Simulation summary

crystal & symmetry & system & theory & bulk modulus [GPa] \\
\hline
tetragonal YScO$_2$S & P4mm, No. 99 & - & PET-OMat-S (machine-learned potential) & 97 \\
SrMgAg2Si2 & P-3m1 & - & PBEsol & 69 \\
Hf2 P1 Si1 Te2 & P-4m2, No. 115 & - & rev-vdW-DF2 & 53 \\
monoclinic Ta$_{10}$ZrV & C2/m, No. 12 & - & r²SCAN & 184 \\
hexagonal Rb$_2$AgAuS$_2$ & P$\bar{6}$m2, No. 187 & - & PBEsol & 40 \\
rhombohedral CsYSTe & R3m, No. 160 & - & PBEsol & 37 \\
orthorhombic Sc$_2$TiCu$_3$ & Cmmm, No. 65 & - & PBEsol & 110 \\
Ta7NbPt4 & I4mm & - & PBEsol & 233 \\
rhombohedral MgInAlO$_4$ & R3m, No. 160 & - & PBEsol & 167 \\
Mg3NSb & Pm-3m & - & PBEsol & 84 \\
trigonal Al$_3$PBi$_2$ & P3m1, No. 156 & - & SevenNet-l3i5 (machine-learned potential) & 47 \\
tetragonal Cd$_2$La$_3$In & P4/mmm, No. 123 & - & PBEsol & 49 \\
tetragonal Ba$_2$HfS$_4$ & I4/mmm, No. 139 & - & PBEsol & 64 \\
La2BiSb2 & Immm & - & MACE-MPA-0 (machine-learned potential) & 47 \\
Sr7CaP4 & R3m & - & rVV10 & 18 \\
Cu4SnSb10 & R3m & - & PBEsol & 33 \\
monoclinic ScBrI$_2$ & C2/m, No. 12 & - & PET-OMAD-S+D3(BJ) (machine-learned potential) & 24 \\
hexagonal HfScB$_4$ & P6/mmm, No. 191 & 1 + 1 superlattice & PET-OMAD-S (machine-learned potential) & 200 \\
tetragonal Mg$_2$Sc$_2$Zr & I4/mmm, No. 139 & - & PBEsol & 55 \\
YTiB4 & Pmmm & - & PET-OMAD-S (machine-learned potential) & 201 \\
triclinic Ge$_3$PO$_4$F$_3$ & P1, No. 1 & - & SevenNet-0 (machine-learned potential) & 10 \\
Zr2MoAu & P4/mmm & - & PBEsol & 155 \\
tetragonal BeCd$_2$S$_3$ & I$\bar{4}$m2, No. 119 & - & PET-OMAD-S (machine-learned potential) & 69 \\
monoclinic ZrTiVSi$_6$ & Cm, No. 8 & - & PBEsol & 150 \\
TiTa2W3 & Cmm2 & - & PBEsol & 232 \\
hexagonal ZrIrGe & P$\bar{6}$2m, No. 189 & - & MACE-MPA-0 (machine-learned potential) & 199 \\
cubic RuRhP & F$\bar{4}$3m, No. 216 & - & PBEsol & 262 \\
tetragonal Sr$_2$CaInN & P4/mmm, No. 123 & - & HSE12s & 43 \\
monoclinic Tl$_2$CdSnTe$_3$Se & Cm, No. 8 & - & PET-MAD-S 1.6 (machine-learned potential) & 30 \\
rhombohedral CdZn$_3$S$_2$Te$_2$ & R3m, No. 160 & - & PBEsol & 55 \\
MgHfPdIn & F-43m & - & HSE06 & 103 \\
tetragonal BaCaMo$_2$O$_8$ & I$\bar{4}$, No. 82 & - & WC & 71 \\